First-principles data

When the reaction O-SnCl3* + NH3 → O-SnCl2(NH2)* + HCl (co-reactant's ligand exchange; following O-H* + SnCl4 → O-SnCl3* + HCl; the grafted Sn is bonded to one O of the surface) on low-cristobalite SiO₂(101) carrying 4.9 single (Q³) SiOH groups per 100 Å² (simulation box cross-sectional area: 1.63 nm2) is calculated with HSE06-D3(BJ)//r²SCAN+rVV10 (remark: r2SCAN+rVV10 missed its lab check on barriers; a lower path may exist), the ΔE‡ relative to the adsorbed reactants is 1.40 eV, the transition-state energy relative to the separated reactants is 0.04 eV, the activation barrier for the reverse reaction, starting from the adsorbed products is 0.09 eV and the maximum rise in energy from any state to a later one on the full reaction and desorption profile is 1.82 eV.